First-principles data

DFT-r2SCAN run on Mo3Li2S4 (No. 1) finished: electron mass (at 20° from b) = 1.1 m_e, electron mass (at 21° from a) = 1.1 m_e, electron mass (at 22° from [111]) = 1.8 m_e
DFT-r2SCAN run on Zn4PtHf5 (No. 123) finished: colour CIELAB (L*) = 80, colour CIELAB (a*) = -1, colour CIELAB (b*) = 3, colour CIELAB (C*) = 3